Calculated properties

* CH3CH2C(O)CCHCHC* → CH3CH2CO* + CCHCHC* on Co(0001): harmonic transition-state theory on RPBE//rev-vdW-DF2 log10 of the forward rate constant in s⁻¹ (200 °C) 8.3, log10 of the forward rate constant in s⁻¹ (300 °C) 9.2, log10 of the forward rate constant in s⁻¹ (400 °C) 9.8, log10 of the backward rate constant in s⁻¹ (300 °C, per site at unit coverages) 9.2